First-principles data

Calculations on the reaction Ru(cyclo[C(CHCH3)CHCHCHCH])(EtCp)* → Ru(EtCp)* + cyclo[C(CHCH3)CHCHCHCH]* on Ru(0001) with harmonic transition-state theory on rev-vdW-DF2 (remark: this method missed its lab check on barriers) yield a 200 °C forward rate constant, log10(k/s⁻¹) of 12.1, a 300 °C forward rate constant, log10(k/s⁻¹) of 12.3, a 400 °C forward rate constant, log10(k/s⁻¹) of 12.5 and a log10 of the reverse rate constant in s⁻¹ at 300 °C, per site at unit coverages of 4.0.
Calculations on Bi on Si's site in diamond cubic Si (space group Fd-3m) (charge +1, no free-carrier scattering) with HSE06 (partly with r²SCAN force constants) + T-matrix and Boltzmann transport (remark: the same calculation in r2SCAN missed its lab check on dopants that give free carriers; rough, as it's largely extrapolated to long waves; from a small supercell, whose images affect the defect strongly) yield a lattice part of the thermal conductivity at 300 K with 1 × 10²¹ defects per cm³ of 16.9 W/(m K).